formula  space group  case  theory  result
L12 Ni$_3$Si  -  Co$_{Ni}$ defect, 1 out of 24  MACE-MPA-0 (machine-learned potential)  substitution energy 0.3 eV
SnGeO$_4$  I4$_1$md  -  rigid-ion Morse (force field)  volume 11 Å³ per atom